First-principles data

LuAlTa2O8 [Imm2] / hybrid DFT (HSE06) / calculated band gap 4.50 eV